compound; symmetry; case; method; lattice constant a [Å]; lattice constant b [Å]; lattice constant c [Å]; density [g/cm³]; mean distance to the nearest neighbour [Å]; shortest distance from S to its first shell of neighbours [Å]
Ge8SSe3Te4; Pm; +1.6% uniaxial strain along [010]; rev-vdW-DF2; 8.648; 4.119; 11.63; 5.455; 2.629; 2.413